Simulation summary

cubic Mg4TeS3 in Pm-3m, no. 221 / r2SCAN meta-GGA / density ρ 3.33 g/cm^3 / E_hull (compound itself excluded from the hull) 143 meV/atom / cohesive energy 3.63 eV per atom